Calculations on ScSe3Y (Pnma) with r2SCAN meta-GGA yield an energy of formation of -2.06 eV per atom. Calculations on CdCu2GeS2Te2 (C2) with r2SCAN meta-GGA yield an electron-phonon coupling λ with 0.1 holes per atom in r2SCAN of 0.29, a logarithmic mean energy of the phonons that couple with 0.1 holes per atom in r2SCAN of 11.1 meV, a superconducting temperature by anisotropic theory with 0.1 holes per atom in r2SCAN of 0.0 K and a superconducting temperature with 0.1 holes per atom in r2SCAN of 0.0 K. Calculations on the (310) facet of Be2MgSe3 (Cmc21) with r2SCAN meta-GGA yield a surface energy of 0.47 J/m². With r2SCAN meta-GGA, we obtain for the (210) facet of aragonite calcium carbonate a surface energy of 0.56 J/m². Experiment gives CaCO3 (R-3c) a surface energy of 0.23 J/m² (experimental). Calculations on Mg4Se5Zn (R3m) with G0W0 with spin-orbit coupling yield a theoretical band gap of 3.47 eV. Calculations on Li3Co3Ge6O16 (P21) with r2SCAN+U yield a density of 5.24 g/cm³ and an energy above competing phases of 48 meV/atom. Calculations on CaNb2O4 (Pbcm) with DD-r2SCANH with spin-orbit coupling yield a theoretical band gap of 2.20 eV. Calculations on CaO4Ti2 (Cmcm) with r2SCAN meta-GGA yield a density of 4.44 g/cm³, an energy above competing phases of 32 meV/atom, a cohesive energy of 6.49 eV/atom and a states at Fermi level of 0.39 per eV per atom. Calculations on the (10-13) facet of CdI2-type germanium diiodide (P-3m1) with r2SCAN+rVV10 yield a surface energy of 0.22 J/m². With r2SCAN meta-GGA, we obtain for RhPdB (Fdd2) a volume of 12.1 Å³ per atom. Calculations on silicon disulfide (P42/nmc) with a thermal average over PBEsol's bands (fitted to HSE06's) yield a holes' conductivity mass on HSE06's bands of 0.950 mₑ. Calculations on B2C6Ca (Amm2) with r2SCAN+rVV10 yield a density of 2.17 g/cm³, an energy above competing phases of 55 meV/atom and a cohesive energy of 6.98 eV/atom. Calculations on STeZn2 (P-4m2) with PBEsol, with HSE06's band energies yield a weighted electron mobility, the mobility times the density-of-states mass to the power 3/2 of 45 cm²/(V s) and an electron mobility along c, where the crystal is tetragonal, trigonal or hexagonal of 590 cm²/(V s). With Boltzmann equation in the hybrid HSE06, we obtain for Ca2Hf7O16 (R-3) (temperature: 300) a mean lattice thermal conductivity at 300 K by the Boltzmann equation in HSE06 of 4.42 W/(m K), a lattice thermal conductivity in its worst direction at 300 K by the Boltzmann equation in HSE06 of 4.27 W/(m K), a ratio of the best direction's lattice thermal conductivity to the worst's at 300 K by the Boltzmann equation in HSE06 of 1.05, a mean width of the phonons, as a share of their frequency, at 300 K by the Boltzmann equation in HSE06 of 2.82 % and a share of the lattice thermal conductivity that is tunnelling between modes at 300 K by the Boltzmann equation in HSE06 of 14.39 %. Calculations on the (130) facet of AlTaZn (Cmcm) with r2SCAN meta-GGA yield a surface energy of 2.16 J/m². With r2SCAN meta-GGA, we obtain for LaO6ScTe (P-31c) a lattice thermal conductivity in its best direction at 300 K by the Boltzmann equation in r2SCAN of 6.16 W/(m K). With r2SCAN meta-GGA, we obtain for the (111) facet of Cu3Ni (Pm-3m) (no spin) a surface energy of 1.73 J/m². With r2SCAN0, we obtain for spinel magnesium orthogermanate a net moment of 0.00 μB per atom. With HSE06 hybrid DFT, we obtain for As2Se6SnTl2 (P-3) a complexity factor of the holes in HSE06 of 9.2, a hole mass in HSE06, in the lightest direction of 0.66 mₑ, a hole mass in HSE06, in the heaviest direction of 0.99 mₑ, a least vertical distance from the holes' band to the next, near its edge, in HSE06 of 0.06 eV, an assured complexity factor of the holes in HSE06 of 9.2 and an assured density-of-states mass of the holes in HSE06 of 3.27 mₑ. Calculations on magnesium orthotellurate (R-3) (temperature: 300, grain: 20) with Boltzmann equation in PET-OMat, on a structure that the potential relaxed and DFT didn't yield a mean lattice thermal conductivity in grains of 20 nm at 300 K by the Boltzmann equation in a learned potential of 3.02 W/(m K). With r2SCAN+rVV10, we obtain for PbIn2Te2Se2 (Cccm) a net moment of 0.00 μB per atom. Calculations on the (10-10) facet of MgO8Zn7 (P3m1) with r2SCAN meta-GGA yield a surface energy of 1.14 J/m². With r2SCAN meta-GGA, we obtain for the (11-20) facet of Co4GeMn3 (R-3m) a surface energy of 2.26 J/m². Calculations on barium monoferrite (Cmc21) with r2SCAN+U with independent particles and r2SCAN+U's gap, at 589 nm yield a birefringence at 589 nm, if that lies below the direct gap of 0.018 and a refractive index at 589 nm, if that lies below the direct gap of 2.16.